{"compound": "Li5Ag3Be4F16·4H2O", "space_group": "No. 1", "method": "DFT-HSE06", "calculated energy band gap [eV]": 4.36}
{"compound": "LiLa3CdO6", "space_group": "No. 167", "method": "r²SCAN0", "calculated energy band gap [eV]": 5.52}
{"compound": "LaCeO2", "space_group": "R-3m", "method": "DFT-r2SCAN", "calculated energy band gap [eV]": 0.00}
{"compound": "CdIn2SnAs4", "space_group": "No. 121", "method": "HSE06+D3", "calculated energy band gap [eV]": 0.51}
{"compound": "Th2SiTe2", "space_group": "No. 166", "method": "DFT-HSE06", "remark": "without spin-orbit coupling", "calculated energy band gap [eV]": 0.15}
{"compound": "TlAlTeO6", "space_group": "No. 150", "method": "DFT-r2SCAN", "calculated energy band gap [eV]": 1.74}
{"compound": "LuSiO2(BO3)", "space_group": "No. 14", "method": "DFT-HSE06", "calculated energy band gap [eV]": 6.99}
{"compound": "Zn13AlO14", "space_group": "No. 143", "method": "DFT-r2SCAN", "calculated energy band gap [eV]": 0.00}